NbMoS2Se2 in P-1, neutral Se-on-S antisite (next to 2 Mo and 1 Nb), 24-atom cell; r2SCAN; density of states within about 0.4 eV of the Fermi energy 0.500 states/eV per atom